Calculated properties

formula & space group & system & functional & remark & result \\
\hline
IrGa$_{3}$ & P4$_{2}$/mnm & (111) surface plane, a half-occupied layer of Ga termination above Ga, from the bulk band edges & DFT-r2SCAN & - & ionization potential (IP) 4.59 eV \\
K2Ca6Si4O15 & P2/c & Ca on K's site, in the growth that favours it most & r2SCAN with HSE06 band edges & further charges may be stable & charge-state +1 formation energy (E$_{F}$ at the VB maximum) -3.73 eV; charge-state -1 formation energy (E$_{F}$ at the VB maximum) 9.12 eV \\
MgSiP2 & Pna21 & interstitial Si & r2SCAN with HSE06 band edges & - & unpaired electron count at charge +2 0.00; unpaired electron count at charge +1 1; unpaired electron count at charge 0 0.00; unpaired electron count at charge -1 1; unpaired electron count at charge -2 0.00 \\
PdCrO2 & R-3m & O migration by the interstitial mechanism, path: the easiest & r2SCAN+U on a learned potential's paths & - & diffusion energy barrier 1.06 eV \\
hexagonal Na$_{3}$Bi & P6$_{3}$/mmc & (10$\bar{1}$1) surface plane, Na termination above 2 Na, from the bulk band edges & r2SCAN+rVV10 & - & ionization potential (IP) 2.91 eV \\
chalcopyrite ZnGeP2 & I-42d & Ge vacancy & r2SCAN with HSE06 band edges & further charges may be stable & 300 K emission peak width (FWHM) for capture of a CBM electron by the +1 charge state 0.33 eV \\
ZrNb$_{3}$C$_{4}$ & R$\bar{3}$m & (01$\bar{1}$2) surface plane, a half-occupied layer of ZrNb termination above 2 C & DFT-r2SCAN & - & workfunction 2.49 eV \\
K3MnCrO8 & R3m & Pr on K's site, site 3a at 0 0 0, in equilibrium with the phases into which the crystal would decompose & r2SCAN with HSE06 band edges & further charges may be stable & charge-state +2 formation energy (E$_{F}$ at the VB maximum) -2.59 eV; charge-state +1 formation energy (E$_{F}$ at the VB maximum) -2.08 eV \\